With RPBE on r2SCAN geometries, we obtain for dissolved Ir in W2C (space group P-31m) (rich limits set by the pure elements or spontaneous vacancies, ignoring other compounds) (remark: the same calculation in r2SCAN missed its lab check) an equilibrium activation energy Q for diffusion via W vacancies in the W-rich limit, measured from its lowest-energy site of 3.83 eV and an activation energy for W-vacancy-mediated diffusion at equilibrium under C-rich conditions, referenced to the most stable site of 3.78 eV.
Calculations on Ir in solid solution in WC (space group No. 187) (element-rich limits at μ_i = μ_i(pure element) or where a vacancy formation energy reaches zero, other compounds neglected) with optB86b-vdW on r2SCAN geometries (remark: the same calculation in r2SCAN missed its lab check) yield an equilibrium activation energy Q for diffusion via W vacancies in the W-rich limit, measured from its lowest-energy site of 10.08 eV and an activation energy for W-vacancy-mediated diffusion at equilibrium under C-rich conditions, referenced to the most stable site of 9.59 eV.